Within harmonic transition-state theory on r²SCAN+rVV10//rev-vdW-DF2, the reaction chain-C6* → CCCCC* + C* on Ru(10-15) (chain-C6: a chain of bare carbon atoms) (remark: the same calculation in rev-vdW-DF2 missed its lab check on barriers) is found to have a log10(k_f/s⁻¹) at 200 °C of 0.6, a log10(k_f/s⁻¹) at 300 °C of 2.8, a log10(k_f/s⁻¹) at 400 °C of 4.3 and a log10 k_b (s⁻¹ per site, unit coverages) at 300 °C of 1.7. Al(N(CH3)2) dissociation to Al + N(CH3)2 (all species adsorbed on Mo(111)) was studied in harmonic transition-state theory on rev-vdW-DF2 (remark: this method missed its lab check on barriers), where its log10(k_f/s⁻¹) at 200 °C equals 9.3, its log10(k_f/s⁻¹) at 300 °C equals 10.0, its log10(k_f/s⁻¹) at 400 °C equals 10.5 and its log10 k_b (s⁻¹ per site, unit coverages) at 300 °C equals 9.0.